DFT results

At the r²SCAN level, CrB-type ZrAl (Cmcm) shows an average energy of a set of vacancies of 2.48 eV.

At the r²SCAN level, Ir$_{2}$Hf$_{2}$Y (#139) shows an average energy of a set of vacancies of 2.98 eV.

At the r²SCAN level, Ta$_{2}$TiEr$_{2}$Si$_{4}$ (#62) shows an average energy of a set of vacancies of 2.67 eV.

At the r²SCAN level, Cu$_{5}$Ni$_{2}$Zr$_{2}$ (#12) shows an average energy of a set of vacancies of 1.61 eV.

At the r²SCAN level, NiCa$_{2}$Si$_{3}$ (#20) shows an average energy of a set of vacancies of 1.77 eV.

According to r²SCAN, PmNiSi2 (Cmcm) has an average energy of a set of vacancies of 1.90 eV.

At the GGA-PBEsol level, Al$_{3}$VZr$_{2}$ (#166) shows an average energy of a set of vacancies of 2.44 eV.

At the r²SCAN level, ZnY$_{2}$ (#62) shows an average energy of a set of vacancies of 1.57 eV.